Calculations on S4ScTl2Y (space group #10) with DFT-HSE06 yield a calculated band gap of 1.50 eV.
With DFT-r2SCAN, we obtain for SeTe2Ti3 (space group #155) an elastic constant C44 of 96.57 GPa, a Poisson's ratio (Hill average) of 0.226, a longitudinal speed of sound in a polycrystal of 5.383 km/s, a transverse speed of sound in a polycrystal of 3.201 km/s and an elastic Debye temperature of 389.6 K.
With WC, we obtain for Li2MoF6 (space group P312) a density of states within about 0.2 eV of the Fermi level of 0.858 states/eV per atom, a spin polarisation near the Fermi level of 100 % and a largest spin moment on one atom of 1.558 μB.
Calculations on Sr2N (space group R-3m) with rev-vdW-DF2 yield a density of 3.621 g/cm³, a mean distance to the nearest neighbour of 2.598 Å, a lattice constant a of 3.819 Å, a lattice constant c of 20.62 Å and a mean distance from the Sr site to its 3 nearest neighbours of 2.598 Å. In the lab, Sr2N (R-3m) shows a density of 3.547 g/cm³ (X-ray) and a = 3.857, c = 20.696 Å (anti-CdCl2 type, neutron powder diffraction).